crystal	symmetry	theory	mean electron mass [m_e]
SeBr (selenium monobromide)	Aea2, #41	LDA	0.65